First-principles data

At the r2SCAN+D3(BJ)-ATM level, a neutral vacant Al site (Va_Al) (site 2 of 2) in monoclinic Al2GaScN4 [Pm] (32-atom cell) shows a net spin moment of the cell of 3 μB and a largest spin moment on one atom of 0.585 μB. According to LDA, Sn incorporated on the Al sublattice (Sn_Al) (site 2 of 3) in rhombohedral Al3CrO6 [R3] (1 in 12) has a net spin moment of the cell of 13 μB and a largest spin moment on one atom of 3.251 μB. According to PBE, a neutral Sr antisite on the Ti site (Sr_Ti) in cubic strontium titanate [Pm-3m] (35-atom cell) (remark: doubtful) has a net spin moment of the cell of 1.997 μB. At the r²SCAN level, a neutral Zn vacancy (site 2 of 5) in Cd2Zn5O7 [R3m] (42-atom cell) (remark: doubtful) shows a net spin moment of the cell of 1.998 μB. At the PBEsol level, a neutral vacant Si site (Va_Si) in trigonal magnesium silicon nitride [P3m1] (36-atom cell) shows a net spin moment of the cell of 4 μB. At the LDA level, a neutral vacant N site (Va_N) (next to 4 In) in trigonal AlGa2In3N6 [P3m1] (36-atom cell) (remark: doubtful) shows a net spin moment of the cell of 0.281 μB and a largest spin moment on one atom of 0.065 μB. According to PBEsol, Sn incorporated on the Ge sublattice (Sn_Ge) in ilmenite-type manganese metagermanate [R-3] (1 in 8) has a net spin moment of the cell of 0.001 μB and a largest spin moment on one atom of 4.387 μB. According to LDA, As substituting for S in NaBiS2 [R-3m] (1 in 14) (remark: doubtful: the moment doesn't fit the electron count, so bands are partly filled on this k-mesh) has a net spin moment of the cell of 0.550 μB and a largest spin moment on one atom of 0.171 μB.